| compound | case | theory | remark | result |
|---|---|---|---|---|
| gaseous V(NH2) | name: amidovanadium | ωB97M-V//ωB97X-D3(BJ) | not checked against measurements | IE_v 6.51 eV; IP_ad 6.48 eV; EA (vertical) 0.58 eV; adiabatic electron affinity (AEA) 0.61 eV; vertical electron detachment energy of the anion 0.62 eV |
| gaseous MoMe(CO)3 | name: tricarbonyl(methyl)molybdenum | B2GP-PLYP-D3(BJ)//ωB97X-D3(BJ) | not checked against measurements | IE_v 7.88 eV; IP_ad 7.30 eV; EA (vertical) 2.63 eV; adiabatic electron affinity (AEA) 3.06 eV; vertical electron detachment energy of the anion 3.33 eV |
| gaseous SeH(NEtMe) | name: (ethylmethylamido)hydridoselenium | ωB97M-V//ωB97X-D3(BJ) | not checked against measurements | IE_v 8.87 eV; adiabatic electron affinity EA_ad (anion fragments into a weakly bound complex) 0.49 eV; negative-ion vertical detachment energy (ion made up of loosely held fragments) 2.49 eV |
| gaseous MoMeF5 | name: pentafluoro(methyl)molybdenum | B2GP-PLYP-D3(BJ)//ωB97X-D3(BJ) | not checked against measurements | IE_v 11.77 eV; AIE (cation rearranges) 8.50 eV; EA (vertical) 2.89 eV; adiabatic electron affinity (AEA) 3.53 eV; vertical electron detachment energy of the anion 3.99 eV |
| gaseous Al(PH3) | name: (phosphine)aluminium | r2SCAN-D4//ωB97X-D3(BJ) | not checked against measurements | IE_v 5.83 eV; IP_ad 5.67 eV; EA (vertical) 0.48 eV; adiabatic electron affinity (AEA) 0.68 eV; vertical electron detachment energy of the anion 0.77 eV |
| gaseous Ir(Me-amd)(C2H4) | name: (N,N'-dimethylacetamidinato)(ethylene)iridium | r2SCAN-D4//ωB97X-D3(BJ) | not checked against measurements | IE_v 6.22 eV; IP_ad 6.04 eV; adiabatic electron affinity (AEA) 0.95 eV; vertical electron detachment energy of the anion 1.48 eV |
| gaseous SO(OH)2 | name: sulfurous acid | ωB97M-V//ωB97X-D3(BJ) | - | IE_v 11.07 eV; IP_ad 10.33 eV |
| gaseous IF7 | name: iodine heptafluoride | B2GP-PLYP-D3(BJ)//ωB97X-D3(BJ) | not checked against measurements | IE_v 13.90 eV; first adiabatic ionization energy (cation fragmented but still loosely held together) 11.78 eV; EA (vertical) 3.55 eV; adiabatic electron affinity (AEA) 4.83 eV; vertical electron detachment energy of the anion 5.56 eV |
| gaseous AlH(OtBu) | name: (tert-butoxo)hydridoaluminium | ωB97M-V//ωB97X-D3(BJ) | not checked against measurements | IE_v 7.33 eV; AIE (cation rearranges) 6.46 eV; EA (vertical) 0.78 eV; adiabatic electron affinity (AEA) 1.22 eV; vertical electron detachment energy of the anion 1.55 eV |
| gaseous Ni(PF3) | name: (trifluorophosphine)nickel | PBE0-D3(BJ)//ωB97X-D3(BJ) | not checked against measurements; the double hybrid and the other functionals disagree | IE_v 7.68 eV; IP_ad 7.06 eV |
| gaseous FeF2(CO)4 | name: tetracarbonyldifluoroiron | PBE0-D3(BJ)//ωB97X-D3(BJ) | not checked against measurements; a ground state's spin is unsure | IE_v 9.34 eV; IP_ad 8.41 eV; EA (vertical) 1.11 eV; adiabatic electron affinity (rearranged anion) 2.57 eV |
| gaseous MoHF3 | name: trifluorohydridomolybdenum | r2SCAN-D4//ωB97X-D3(BJ) | not checked against measurements | IE_v 9.64 eV; IP_ad 9.34 eV; EA (vertical) 0.30 eV; adiabatic electron affinity (AEA) 1.31 eV; vertical electron detachment energy of the anion 2.29 eV |
| gaseous GaH3(NMe3) | name: trihydrido(trimethylamine)gallium | PBE0-D3(BJ)//ωB97X-D3(BJ) | not checked against measurements | IE_v 9.54 eV; IP_ad 8.53 eV |
| gaseous ZrCp2Me2 | name: bis(cyclopentadienyl)dimethylzirconium | PBE0-D3(BJ)//ωB97X-D3(BJ) | not checked against measurements | IE_v 8.26 eV; IP_ad 7.56 eV; adiabatic electron affinity (AEA) 0.21 eV; vertical electron detachment energy of the anion 0.42 eV |
| gaseous AsH2I | name: iodoarsine | ωB97M-V//ωB97X-D3(BJ) | - | IE_v 9.26 eV |
| gaseous W(CO)3(NH3) | name: amminetricarbonyltungsten | ωB97M-V//ωB97X-D3(BJ) | not checked against measurements | IE_v 7.13 eV; EA (vertical) 0.70 eV; adiabatic electron affinity (AEA) 0.86 eV; vertical electron detachment energy of the anion 1.02 eV |
| gaseous BaMe | name: methylbarium | r2SCAN-D4//ωB97X-D3(BJ) | not checked against measurements | IE_v 4.62 eV; IP_ad 4.59 eV; EA (vertical) 0.62 eV; adiabatic electron affinity (AEA) 0.64 eV; vertical electron detachment energy of the anion 0.64 eV |
| gaseous AlMe2Ph | name: dimethyl(phenyl)aluminium | CCSD(T)//ωB97X-D3(BJ) | not checked against measurements | IE_v 9.17 eV; IP_ad 8.71 eV; adiabatic electron affinity (AEA) 0.20 eV; vertical electron detachment energy of the anion 0.89 eV |
| gaseous WSCl2 | name: dichlorosulfidotungsten | CCSD(T)//ωB97X-D3(BJ) | not checked against measurements; a ground state's spin is unsure | IE_v 8.45 eV; IP_ad 8.25 eV; EA (vertical) 2.04 eV; adiabatic electron affinity (AEA) 2.11 eV; vertical electron detachment energy of the anion 2.15 eV |
| gaseous BCl(NH3) | name: amminechloroboron | PBE0-D3(BJ)//ωB97X-D3(BJ) | not checked against measurements | IE_v 7.05 eV; IP_ad 6.37 eV |
| gaseous BMe2I | name: iododimethylborane | PBE0-D3(BJ)//ωB97X-D3(BJ) | - | IE_v 9.23 eV; IP_ad 9.07 eV |
| gaseous MoFCl3 | name: trichlorofluoromolybdenum | r2SCAN-D4//ωB97X-D3(BJ) | not checked against measurements | IE_v 8.87 eV; IP_ad 8.74 eV; EA (vertical) 1.39 eV; adiabatic electron affinity (AEA) 2.40 eV; vertical electron detachment energy of the anion 3.25 eV |
| gaseous Zn(allyl)Me | name: (allyl)(methyl)zinc | PBE0-D3(BJ)//ωB97X-D3(BJ) | not checked against measurements | IE_v 8.14 eV; IP_ad 7.70 eV |
| gaseous Nb(NtBu)(OH) | name: (tert-butylimido)(hydroxo)niobium | PBE0-D3(BJ)//ωB97X-D3(BJ) | not checked against measurements; a ground state's spin is unsure | IE_v 6.53 eV; IP_ad 6.24 eV; EA (vertical) 0.60 eV; adiabatic electron affinity (AEA) 0.88 eV; vertical electron detachment energy of the anion 1.17 eV |